Simulation summary

cubic Li$_2$PdSb (F$\bar{4}$3m) / r²SCAN / logarithmic mean energy of the phonons that couple in r2SCAN 12.4 meV / London penetration depth without defects in r2SCAN 39 nm / coherence length without defects in r2SCAN 1940 nm / product of λ and the phonons' mean square energy in r2SCAN 164 meV²
cubic AlAuSr (P2$_1$3) / r²SCAN / logarithmic mean energy of the phonons that couple in r2SCAN 10.1 meV / product of λ and the phonons' mean square energy 51 meV²
tetragonal Al$_2$SrZn$_2$ (I4/mmm) / r²SCAN / logarithmic mean energy of the phonons that couple in r2SCAN 18.0 meV / product of λ and the phonons' mean square energy in r2SCAN 158 meV²
SrSn3 (P4mm) / r²SCAN / logarithmic mean energy of the phonons that couple in r2SCAN 6.7 meV / London penetration depth without defects in r2SCAN 79 nm / coherence length without defects in r2SCAN 214 nm / spread of the superconducting gap over the Fermi surface in r2SCAN 60 % / product of λ and the phonons' mean square energy in r2SCAN 55 meV²
rhombohedral Ba$_2$Pd (R$\bar{3}$m) / r²SCAN / logarithmic mean energy of the phonons that couple in r2SCAN 6.1 meV / product of λ and the phonons' mean square energy in r2SCAN 7 meV²
TiNb10Cu (P4mm) / r²SCAN / logarithmic mean energy of the phonons that couple in r2SCAN 12.4 meV / London penetration depth without defects in r2SCAN 55 nm / coherence length without defects in r2SCAN 11 nm / spread of the superconducting gap over the Fermi surface in r2SCAN 27 % / product of λ and the phonons' mean square energy in r2SCAN 385 meV² / thermodynamic critical field at 0 K 370 mT
rhombohedral ordered Zr$_{0.5}$Ti$_{0.5}$N (R$\bar{3}$m) / r²SCAN / logarithmic mean energy of the phonons that couple in r2SCAN 29.7 meV / London penetration depth without defects 36 nm / coherence length without defects in r2SCAN 43 nm / spread of the superconducting gap over the Fermi surface in r2SCAN 39 % / product of λ and the phonons' mean square energy in r2SCAN 1183 meV²
orthorhombic Ge$_3$Hf$_3$NbTc$_2$ (Amm2) / r²SCAN / logarithmic mean energy of the phonons that couple in r2SCAN 13.6 meV / London penetration depth without defects in r2SCAN 94 nm / coherence length without defects in r2SCAN 44 nm / spread of the superconducting gap over the Fermi surface in r2SCAN 61 % / product of λ and the phonons' mean square energy in r2SCAN 198 meV²